Calculated properties

tetragonal Ra<sub>3</sub>Bi<sub>2</sub>O<sub>6</sub> in I4/mmm, #139 | r²SCAN | principal component of the electric field gradient at the bismuth site: -53.2 ×10²¹ V/m² | electric field gradient asymmetry η at the bismuth nucleus: 0.00 | Bi quadrupolar coupling constant C<sub>Q</sub> (absolute value): 543 MHz | highest Bi NQR frequency: 90.5 MHz
monoclinic Li<sub>8</sub>CoN<sub>3</sub> in C2/m, #12 | r²SCAN | mean Bader basin volume V<sub>Bader</sub> of Li: 3.5 Å³ | mean Bader basin volume V<sub>Bader</sub> of Co: 23.6 Å³ | mean Bader basin volume V<sub>Bader</sub> of N: 25.9 Å³
Zr2Ir3Ge in R-3m | r²SCAN | mean imaginary part of the interband dielectric function from 800 to 2500 nm: 41
BaSrZnF6 in P-31c | r²SCAN+SOC | valence-band spin splitting Δ<sub>v</sub>: 0.00 meV | valence-band spin-splitting constant: 0.00 eV Å | conduction-band spin splitting: 0.00 meV | conduction-band spin-splitting coefficient α: 0.00 eV Å
orthorhombic ZrZnIn in Amm2, #38 | r²SCAN | imaginary part of the dielectric constant due to interband transitions at 0.5 eV: 46 | imaginary part of the dielectric constant due to interband transitions at 0.75 eV: 43 | imaginary part of the dielectric constant due to interband transitions at 1 eV: 32 | imaginary part of the dielectric constant due to interband transitions at 1.25 eV: 24 | imaginary part of the dielectric constant due to interband transitions at 1.5 eV: 20 | imaginary part of the dielectric constant due to interband transitions at 2 eV: 16
orthorhombic Y<sub>4</sub>Ni<sub>3</sub>Ge in Pmm2, #25 | r²SCAN | width of the hyperbolic region: 0.00 eV | mean imaginary part of the interband dielectric function from 800 to 2500 nm: 36
G-phase Ta<sub>6</sub>Ni<sub>16</sub>Ge<sub>7</sub> | r²SCAN | number of 5d electrons per tantalum atom in filled states: 4.0 | normalized first moment of the occupied Ta 5d projected density of states about E<sub>F</sub>: -2.98 eV | number of 3d electrons per nickel atom in filled states: 8.9 | normalized first moment of the occupied Ni 3d projected density of states about E<sub>F</sub>: -2.45 eV | number of 4s electrons per germanium atom in filled states: 1.3 | normalized first moment of the occupied Ge 4s projected density of states about E<sub>F</sub>: -10.55 eV
rhombohedral Pd<sub>4</sub>PtSn<sub>10</sub> in R-3m, #166 | r²SCAN | real relative permittivity (n² − k²) at 633 nm: -4.3 | absorptive part ε<sub>2</sub> of the complex permittivity for 633 nm light: 32